Computed values

compound & space group & case & theory & remark & result \\
\hline
amorphous Si2N2O with surface concentrations [NH2] = 1.7 nm⁻², [OH] = 3.4 nm⁻² and [NH] = 3.4 nm⁻² & - & etch step (*O)SiF3 + H2O(g) → *OH + SiF3(OH)(g) (H2O breaking the last Si-O back bond; once the site has reacted with 2 HF; the site also has a dative bond to *NH2), at the Si initially bonded to F at 1.64, 1.64 and 1.67 Å, N at 1.74 Å and O at 1.77 Å, breaking its 1.77 Å bond, 1.18 nm² cell & RPBE//r²SCAN+rVV10 & not checked against measurements; its edge-sharing tetrahedra may be unusually reactive; one patch of a glass that a learned potential made; one site of one small amorphous model; other bonds change too; the reference surface relaxed to a lower form; the surface is metastable, as it has a lower form & reaction energy (from the separated reactants to the separated products) -0.86 eV; reaction energy (from the separated reactants to the adsorbed products, before desorption) -0.90 eV; desorption energy of the gaseous product 0.05 eV \\
Janus monolayer SnSiS2 of SnS type with Si–S in the top sublayer and Sn–S in the bottom sublayer & - & zigzag-direction polar variant, lattice of the polar phase & r²SCAN & not checked against measurements; the gap closes away from the polar form, so it's sensitive to the k-mesh & energy relative to the polar form 995.50 meV per 4-atom cell \\
hydroxylated monoclinic ZrO2(-111) surface with a bridging OH density of 4.5 nm⁻² & - & reaction O-H* + ZrBr4 → O-ZrBr3* + HBr (first ligand exchange), surface supercell of 1.33 nm² & HSE06-D3(BJ)//r²SCAN+rVV10 & not checked against measurements & adsorption energy before reaction (negative if bound) -3.63 eV; reaction energy (from the separated reactants to the separated products) -2.42 eV; reaction energy (from the separated reactants to the adsorbed products, before desorption) -3.21 eV; desorption energy of the gaseous product 0.79 eV \\
zircon-type hafnium orthosilicate & - & Y_{Hf}–F_{O} complex, charge -1, spin 1/2, about Cs symmetry, nucleus: Y with 7 O at 2.20 to 2.37 Å and 1 F at 2.34 Å, part of the defect, 4.19 Å from the atom with the most spin & HSE06 & this charge is never the stable one; the isotropic part lacks core polarization & principal ⁸⁹Y hyperfine value (smallest in size) -0.04 MHz; principal ⁸⁹Y hyperfine value (middle in size) -0.05 MHz; principal ⁸⁹Y hyperfine value (largest in size) -0.11 MHz \\
amorphous Ga2O3 & - & O atom (bonded to 3 Ga; 3.63 Å from the defect) at interstitial H (charge +1; as a hydroxyl; nearest metals Ga at 2.4 Å, Ga at 2.4 Å, Ga at 2.6 Å, Ga at 2.7 Å and Ga at 3.4 Å) & LAK on r²SCAN geometries & such values missed their lab check; a learned potential made the glass & quadrupole coupling C_Q of ¹⁷O 6.72 MHz \\
dinickel silicide & Pnma & Ge_{Ni}, most favorable crystallographically distinct site, rich conditions limited only by the pure elements or spontaneous vacancies, no other intermetallics or compounds included & RPBE on r²SCAN geometries & not checked against measurements & solution energy (Ni-rich, Ge from bulk Ge) 2.47 eV; solution energy (Si-rich, Ge from bulk Ge) 1.70 eV \\
substitutional Cl at the O site in amorphous InGaZnO4 & - & O site originally coordinated by Ga (1.83 Å) and two Zn (1.93 and 1.96 Å) & HSE06 & a learned potential made the glass; not checked against measurements; one site in one model; includes a lasting rearrangement of the glass & Fermi level, counted upwards from the conduction band minimum, at which the ion takes two electrons and parts into a neutral O vacancy and a distant ion (charge +1) 1.20 eV \\
product complex for the gas-phase protonolysis reaction WOF3I + HI → WOF2I2 + HF & - & singlet state & ωB97X-D3(BJ) & - & W-F distance (bond that the reaction breaks) 2.53 Å; W-F Mayer bond order (bond that the reaction breaks) 0.19; H-I distance (bond that the reaction breaks) 2.60 Å; H-I Mayer bond order (bond that the reaction breaks) 0.07; W-I distance (bond that the reaction forms) 2.69 Å; W-I Mayer bond order (bond that the reaction forms) 0.89 \\
amorphous Ga-Zn oxide (Ga:Zn = 1:5) & - & O atom (neighbours Ga at 1.94 Å (which has 3 O), Zn at 1.99 Å (4 O), Zn at 2.04 Å (4 O), Zn at 2.05 Å (4 O); 3.47 Å from the defect) at an O vacancy holding one H (charge -1; as H on metal; the missing O was bonded to 1 Ga and 3 Zn; nearest metals Ga at 1.6 Å, Zn at 1.7 Å, Zn at 2.1 Å, Zn at 2.2 Å and Zn at 3.0 Å) & r²SCAN & not checked against measurements; a learned potential made the glass; it may ionize in a larger cell; metals trap two of the electrons, and in HSE06 such forms are almost never as stable as charge +1; without the cell's charged background, about 0.2 eV higher per unit of positive charge; with the core hole its sign may differ & initial-state O 1s binding-energy shift (relative to its element's mean in the defect-free film) 0.05 eV; initial-state O 1s binding-energy shift (relative to the same atom without the defect) -0.55 eV \\
first intermediate in the aqueous cleavage of the Si-Si bond of Si(SiH3)(OH)2-SiH3 (a cluster model of silicon) by HF2⁻ & - & 1 further explicit water, etchant at 1 mol/L, associative path; at this point: adduct & ωB97M-V/SMD//B3LYP-D4 & - & Si-Si Wiberg bond order (bond to the leaving group) 0.91; intrinsic atomic orbital charge on the central Si 1.14 e; intrinsic atomic orbital charge on the leaving Si 0.30 e; Si-F Wiberg bond order (new bond) 0.42 \\
transition state of the gas-phase protolysis MoH2(EtCp)2 + HCOOH → MoH(EtCp)2(HCOO) + H2 & - & S = 0 pathway & ωB97X-D3(BJ) & - & Mo-H distance (breaking bond) 2.37 Å; Mo-H Mayer bond order (breaking bond) 0.17; H-O distance (breaking bond) 1.91 Å; H-O Mayer bond order (breaking bond) 0.03; Mo-O distance (forming bond) 2.94 Å; Mo-O Mayer bond order (forming bond) 0.23 \\
SiFN(CH3)2 adsorbed on Mo/Si-terminated tetragonal MoSi2(110) & - & - & rev-vdW-DF2 & this method missed its lab check & formation energy (against CH4(g), NH3(g), SiH4(g), HF(g) and H2(g)) -1.09 eV \\
α-quartz SiO2(0001) with 9.7 geminal silanols per nm² & - & etch step (*O)2SiF2 + HCl(g) + H2O(g) → (*O)SiClF2 + *OH + H2O(g) (HCl breaking the Si-O back bond, with H2O as the proton's relay), 1.44 nm² cell & transition-state theory on HSE06-D3(BJ)//r²SCAN+rVV10 with a ωB97M-V cluster correction & r2SCAN+rVV10 missed its lab check on barriers; a higher saddle may lie on the way; a proton is already shared or passed in the adsorbed state; the products lie above the transition state; the saddle covers only a later part of the step & log10 of the rate constant of crossing the barrier in s⁻¹ (from the adsorbed state, 25 °C) -16.7; log10 of the rate constant of crossing the barrier in s⁻¹ (from the adsorbed state, 250 °C) -4.3; log10 of the rate constant of crossing the barrier in s⁻¹ (from the adsorbed state, 600 °C) 2.3 \\
adsorbate-free Ta (110) facet & - & C atom (in CH3; bonded to 3 H, and to 3 Ta of the surface; one of 2 alike) of reacted InMe3 (split into CH3In (on Ta) and 2 × CH3 (on Ta)), adsorbed at a surface density of 0.81 × 10¹⁴ per cm² & r²SCAN ΔSCF on r²SCAN+rVV10 geometries & its lab check passed, but had no case like this; other products may be lower & core-level C 1s binding energy (from the Fermi level, calibrated to one measured line) 284.13 eV \\
the aqueous cleavage of the Zr-O bond of Zr(OH)3-OZr(OH)3 (a cluster model of ZrO2) by F⁻ & - & no further explicit waters, etchant at 1 mol/L, a path on which the metal first binds the new group & LC-ωPBE-D3(BJ)/SMD//B3LYP-D4 & this method missed its lab check; includes the metal's uptake of water; the metal may hold too few waters; with so few waters the separated reactants lie too high, so the etchant seems too reactive; forms with a further bridge, which can be much lower, were left out & Gibbs energy of the reactant complex relative to the separated reactants (25 °C) -41.9 kJ/mol; Gibbs energy of the first transition state relative to the separated reactants (Zr-F forms, 25 °C) -22.1 kJ/mol; Gibbs energy of the intermediate relative to the separated reactants (with the bond whole and a new group other than water on the metal, 25 °C) -92.8 kJ/mol; Gibbs energy of the second transition state relative to the separated reactants (Zr-O breaks, 25 °C) 3.2 kJ/mol; Gibbs energy of the product complex relative to the separated reactants (25 °C) -1.4 kJ/mol \\
clean Ge(100)-p(2×2) surface with asymmetric dimers & - & surface Ge atom (bonded to 3 Ge, and to Zr of the adsorbate; 0.3 Å below the adsorbate-free surface's top heavy atom) beside the adsorbed product of the step Zr(NMe2)4 → Zr(NMe2)3* + NMe2*, adsorbed at a surface density of 0.78 × 10¹⁴ per cm² & HSE06 ΔSCF on r²SCAN+rVV10 geometries & its lab check passed, but had no case like this; a 3p hole stands in for the 3d one; the product may have lower forms & core-level Ge 3d5/2 binding energy (from the vacuum level of the adsorbate-free surface, calibrated to one measured line) 33.56 eV; core-level Ge 3d5/2 binding-energy shift (relative to the substrate's own line) -0.26 eV \\
gas-phase abstraction reaction of F atoms with SiH2I2 to give SiHI2 and HF & - & - & CCSD(T)//ωB97X-D3(BJ) & - & reaction enthalpy at 298 K -200.4 kJ/mol \\
hydroxylated (0001) slab of wurtzite ZnO (bridging OH: 5.6 nm⁻²) & - & O atom (bonded to O and 2 Zn of the surface) of adsorbed atomic O, adsorbed at a surface density of 0.92 × 10¹⁴ per cm² & HSE06 ΔSCF on r²SCAN+rVV10 geometries & the slab has an unscreened polarization field; the slab's own field lowers the top's lines by roughly 0.2 eV against the substrate's; a bond of the surface opens; less sure, as electrons probably drifted into a level that the hole pulls down & core-level O 1s binding energy (from the vacuum level of the adsorbate-free surface, calibrated to one measured line) 534.83 eV; core-level O 1s binding-energy shift (relative to the substrate's own line) 1.71 eV \\
gallium(III) nitride & - & O_{N}–Li_{Ga} complex, spin-1/2 center with charge 0, near-Cs symmetry & PBEsol on HSE06 geometries & - & net spin on all the Ga atoms 0.00 electrons; net spin on all the Li atoms 0.02 electrons; net spin on all the N atoms 0.98 electrons; net spin on all the O atoms 0.00 electrons \\
amorphous In-Ga-Zn-O (In:Ga:Zn = 1:3:2) & - & Ga atom (with a share of the trapped electrons; neighbours O at 1.87, 2.02 and 2.03 Å; nearest metal Zn at 2.43 Å; 2.48 Å from the defect) at interstitial H (charge -1; as a hydroxyl; nearest metals Ga at 2.5 Å, Zn at 2.5 Å, Zn at 2.6 Å, Ga at 2.7 Å and In at 2.9 Å) & LAK ΔSCF on r²SCAN geometries & not checked against measurements; a learned potential made the glass; metals trap two of the electrons, and in HSE06 such forms are almost never as stable as charge +1; includes a lasting rearrangement of the glass; without the cell's charged background, about 0.2 eV higher per unit of positive charge & core-level Ga 2p binding-energy shift (relative to its element's mean in the defect-free film) -0.57 eV \\
protonolysis reaction In(CH3)3(g) + CH3CH2OH(g) → In(CH3CH2O)(CH3)2(g) + CH4(g) & - & - & ωB97M-V//ωB97X-D3(BJ) & this method missed its lab check on activation energies & activation enthalpy at 298 K (from separated reactants, singlet path) 30.0 kJ/mol \\
substrate-free HfO2 film 6 cation layers thick, cut parallel to the (001) plane of the antipolar Pbca crystal & - & Miller indices based on a 10.0 × 5.2 × 5.0 Å unit cell, unpassivated, 2 Al_Hf + 1 V_O per 52 Å² cell, Al in the surface cation layer & r²SCAN+rVV10 & this method missed its lab check; the doped film is only metastable with the dopants in the middle & segregation energy from the film's middle (negative if favorable) -1.437 eV per Al \\
IrAl & Pm-3m & Au_{Ir} & r²SCAN & not checked against measurements; the ideal crystal is unstable in this method & solution energy (against bulk Au and bulk Ir) 2.36 eV \\
homogeneous gas reaction in which Ga(C2H5)3 and Ga(CH3)3 swap ligands to yield Ga(C2H5)2(CH3) and Ga(C2H5)(CH3)2 & - & - & CCSD(T)//ωB97X-D3(BJ) & not checked against measurements & reaction enthalpy at 298 K -0.4 kJ/mol \\
bixbyite In2O3 & Ia-3 & Si on In's site next to Zn on In's site, charge +1, spin 1/2, on the In site with 6 O at a mean 2.19 Å and the In site with 6 O at a mean 2.19 Å, about C1 symmetry, nucleus: In with 6 O at 2.12 to 2.33 Å, 2.12 Å from the atom with the most spin & DD-PBE0 on HSE06 geometries & a lower, rearranged state exists; the isotropic part lacks core polarization & isotropic ¹¹⁵In hyperfine coupling a -137 MHz; axial ¹¹⁵In hyperfine coupling b (A∥ = a + 2b) -4.47 MHz \\
chlorine at the Σ19 (331)[1-10] symmetric tilt grain boundary in fcc copper & - & solute coverage of 0.9 nm⁻² & RPBE & the same calculation in r2SCAN missed its lab check & segregation energy from its most stable site in bulk Cu (negative if bound) (most stable site) -0.87 eV \\
the gas-phase ligand exchange Hf(N(CH3)2)3Cp + AlH3 → HfH(N(CH3)2)2Cp + AlH2(N(CH3)2) & - & - & ωB97M-V//ωB97X-D3(BJ) & not checked against measurements & reaction enthalpy at 298 K -13.4 kJ/mol; Gibbs energy of reaction at 100 °C and 1 bar -20.0 kJ/mol; Gibbs energy of reaction at 200 °C and 1 bar -22.6 kJ/mol; Gibbs energy of reaction at 300 °C and 1 bar -25.4 kJ/mol; Gibbs energy of reaction at 400 °C and 1 bar -28.2 kJ/mol \\
a Si dangling bond (backed by two O and one Si) near the interface of SiO2 on Si0.75Ge0.25(110) strained to Si & - & 1.4 Å into the amorphous SiO2 from interface 1, total charge 0, reaction: Si• + H2S → Si-SH + H & LC-ωPBE + transition-state theory with a kT/h prefactor & one path at one site in one model; the bonds that change differ from those named; the released atom ends up bonded, not free; an end point may not be fully relaxed; more than one step, with one saddle converged; not checked against measurements & log10 of the zero-point-corrected reverse rate per second (at 125 °C) -7.8; log10 of the zero-point-corrected reverse rate per second (at 400 °C) 0.9 \\
gas-phase reaction Hf(MeCp)2(CH3)2 + SiH3OSiOSiH3 → Hf(Si(CH3)(OSiH3)2)(MeCp)2(CH3) & - & second reactant: a molecular model of a twofold Si, which is a silylene; surface modeled: silica & transition-state theory with Eckart tunneling on r²SCAN-D4//ωB97X-D3(BJ) & not checked against measurements; overstated, as the saddle lies below the reactants & log10 of the rate constant in cm³ molecule⁻¹ s⁻¹ (100 °C, high-pressure limit) -14.4; log10 of the rate constant in cm³ molecule⁻¹ s⁻¹ (200 °C, high-pressure limit) -14.9; log10 of the rate constant in cm³ molecule⁻¹ s⁻¹ (300 °C, high-pressure limit) -15.2; log10 of the rate constant in cm³ molecule⁻¹ s⁻¹ (400 °C, high-pressure limit) -15.4 \\
HfZrO4 & Pc & Al on Hf's site next to interstitial H, polar orthorhombic phase, Hf and Zr in alternate (001) planes, charge -1, spin 1/2, about C1 symmetry, nucleus: Zr with 7 O at 2.07 to 2.25 Å, 3.54 Å from the atom with the most spin & HSE06 & hardly checked against measurements for such a metal; this charge is never the stable one; the orbital term is left out, and may be large; the isotropic part lacks core polarization & axial ⁹¹Zr hyperfine coupling b (A∥ = a + 2b) 1.23 MHz \\
the reaction SiH(CH3)3* → SiH(CH3)2* + CH3* on Ru(0001) precovered with 11.8 F per nm² & - & 1.02 nm² cell & r²SCAN+rVV10//rev-vdW-DF2 & the same calculation in rev-vdW-DF2 missed its lab check on clean surfaces' barriers; only an estimate, as no saddle converged & activation barrier from the adsorbed reactant 1.68 eV; energy of the transition state relative to the gas-phase reactant 0.70 eV \\
Zr-site co-substituted SrZrO3 perovskite (1 Zn + 2 Nb, 8-f.u. cell) & - & minimum-energy configuration among those sampled, fully optimized, P-1 symmetry, a ≤ b ≤ c in pseudocubic notation & PBEsol on r²SCAN+rVV10 geometries & not checked against measurements & mean Born effective charge of O along a -2.82 e; mean Born effective charge of O along b -2.79 e; mean Born effective charge of O along c -2.80 e \\